Relaxed structures from a DFT study of the reaction N2O* → NO* + N* on Ru(0001) precovered with 4.9 C2H5 per nm²

They can include metastable forms and reference structures, such as a clean host or a free molecule. Learned potentials proposed many of the starting structures, and made any amorphous part.

A slab (C10H25Ru64), relaxed in rev-vdW-DF2 with the first 32 atoms held:
99
Lattice="10.8425 0 0 -5.4212 9.3898 0 0 0 22.5" pbc="T T F"
Ru 0 1.565 6
Ru 2.711 1.565 6
Ru 5.421 1.565 6
Ru 8.132 1.565 6
Ru -1.355 3.912 6
Ru 1.355 3.912 6
Ru 4.066 3.912 6
Ru 6.777 3.912 6
Ru -2.711 6.26 6
Ru 0 6.26 6
Ru 2.711 6.26 6
Ru 5.421 6.26 6
Ru -4.066 8.607 6
Ru -1.355 8.607 6
Ru 1.355 8.607 6
Ru 4.066 8.607 6
Ru 1.355 0.783 8.138
Ru 4.066 0.783 8.138
Ru 6.777 0.783 8.138
Ru 9.487 0.783 8.138
Ru 0 3.13 8.138
Ru 2.711 3.13 8.138
Ru 5.421 3.13 8.138
Ru 8.132 3.13 8.138
Ru -1.355 5.477 8.138
Ru 1.355 5.477 8.138
Ru 4.066 5.477 8.138
Ru 6.777 5.477 8.138
Ru -2.711 7.825 8.138
Ru 0 7.825 8.138
Ru 2.711 7.825 8.138
Ru 5.421 7.825 8.138
Ru 5.427 1.561 10.244
Ru 6.789 3.903 10.248
Ru 5.445 6.248 10.249
Ru 0.019 1.56 10.274
Ru 2.714 1.557 10.276
Ru 8.12 1.564 10.254
Ru -1.358 3.906 10.257
Ru 1.363 3.913 10.263
Ru 4.065 3.907 10.276
Ru 2.707 6.243 10.287
Ru -2.701 6.258 10.276
Ru 0.018 6.251 10.279
Ru -4.056 8.619 10.274
Ru -1.336 8.613 10.274
Ru 1.354 8.613 10.274
Ru 4.088 8.608 10.265
Ru 4.108 0.817 12.318
Ru 9.476 0.799 12.309
Ru 0.018 3.134 12.324
Ru 2.748 3.128 12.32
Ru 5.433 3.092 12.309
Ru -1.368 5.441 12.34
Ru 4.094 5.445 12.333
Ru -2.686 7.84 12.314
Ru -0.007 7.826 12.34
Ru 2.703 7.843 12.298
Ru 5.446 7.806 12.322
Ru 1.409 0.771 12.387
Ru 6.841 0.768 12.382
Ru 8.158 3.186 12.37
Ru 1.365 5.511 12.41
Ru 6.718 5.5 12.37
C 8.005 0.163 14.115
C 5.541 6.201 14.067
H 9.1 0.517 14.216
C -1.941 4.013 14.227
H 4.456 5.795 14.184
H 5.373 7.354 14.185
H -1.677 5.137 14.253
H 2.702 8.435 14.3
H 0.111 3.075 14.364
C 1.592 0.654 14.538
C 1.416 5.902 14.548
H 0.246 7.802 14.464
H -2.776 8.098 14.565
H 7.985 4.03 14.836
H 2.437 6.237 14.792
H 3.681 0.119 14.904
H 0.595 0.344 14.898
H 1.775 1.674 14.916
C -0.831 3.265 14.956
H 1.307 4.914 15.019
C 0.406 6.892 15.114
C -2.756 9.104 15.063
H 7.277 1.833 15.317
H -1.167 2.278 15.298
H -0.59 6.454 15.264
H 6.268 0.387 15.432
C 7.307 0.736 15.365
C 6.15 5.814 15.425
H 6.131 4.72 15.541
H 7.191 6.157 15.511
H -0.46 3.828 15.833
H 0.734 7.322 16.081
H -2.866 8.891 16.146
H 7.831 0.437 16.291
H 5.577 6.252 16.262
